* Hg₈Se₃STe₄ (space group P3m1): Stillinger-Weber (force field) B0 47 GPa
* Si₄C₃Sn (space group Pm): optB86b-vdW DOS within ~0.4 eV of EF 0.248 states/eV per atom
* TiCrCN (space group R3m), neutral point defect V_C, 28-atom host supercell: DFT (PBE) (remark: not the ground state) DOS within ~0.4 eV of EF 0.582 states/eV per atom, spin polarization P close to the Fermi level 34.48 %, M_tot per cell 12.63 Bohr magnetons, largest local spin magnetic moment μ_spin 1.875 Bohr magnetons
* Ge₃SSeTe (space group P3m1), (112̄0) surface, film 5.9 angstroms in thickness: AM05 EA 4.11 eV